cubic gallium antimonide, silicon substituting for antimony, charge -1, atom: Sb with 4 Ga at 2.65 to 2.69 Å, 4.3 Å from the defect; PBEsol ΔSCF on r2SCAN geometries (remark: such values missed their lab check, which had only other elements; one k-point can split like atoms by about 0.3 eV); Sb 3d core-electron binding energy shift (ΔCEBE) relative to the pristine lattice: -0.21 eV